DFT results

Compound, Space group, Method, Result
Rb2PuO3, C2/m, r²SCAN+U, average QTAIM atomic volume of Rb 24.3 Å³; average QTAIM atomic volume of Pu 17.1 Å³; average QTAIM atomic volume of O 16.0 Å³
Pd6CuSb, P4/mmm, r2SCAN, average QTAIM atomic volume of Pd 15.5 Å³; average QTAIM atomic volume of Cu 11.6 Å³; average QTAIM atomic volume of Sb 16.6 Å³